the reaction OH* → H* + O* on Ru(0001) precovered with 11.8 O per nm², 1.02 nm² cell | optB88-vdW//rev-vdW-DF2 (remark: the same calculation in rev-vdW-DF2 missed its lab check on clean surfaces' barriers; the layer rearranges into a higher form than its reference, and a lower one may exist) | activation barrier from the adsorbed reactant: 1.42 eV | reverse activation barrier from the separately adsorbed products: 0.92 eV | energy of the transition state less that on the clean surface, both relative to the gas: 0.99 eV
dissociation of adsorbed C2H4 into 2 adsorbed CH2 on Rh(211) | rev-vdW-DF2 (remark: this method missed its lab check) | activation barrier from the adsorbed reactant: 1.12 eV | energy of the transition state relative to the gas-phase reactant: -0.51 eV